r2SCAN gives SmTl (Pm-3m) a Sm 5d PDOS at E_F (states/eV/Sm atom) of 0.95, a Tl 6s PDOS at E_F (states/eV/Tl atom) of 0.036 and a Tl 6p PDOS at E_F (states/eV/Tl atom) of 0.21.
r2SCAN+rVV10 predicts that ZrCuKTeS2 (Cmcm) has a Cu 3d PDOS at E_F (states/eV/Cu atom) of 0.013, a Zr 4d PDOS at E_F (states/eV/Zr atom) of 0.23, a Te 5s PDOS at E_F (states/eV/Te atom) of 0.001, a Te 5p PDOS at E_F (states/eV/Te atom) of 0.040 and a S 3p PDOS at E_F (states/eV/S atom) of 0.015.